DFT (PBEsol) gives As5 Bi1 Y6 in C2/m (remark: without LO-TO splitting) a highest Γ-point phonon frequency of 215 cm^-1. r2SCAN+SOC gives Al_Pt in Pt1 Y2 in Pnma (1 in every 8 substituted) a density of states N(E) averaged over approximately EF ± 0.4 eV of 0.875 states/eV per atom.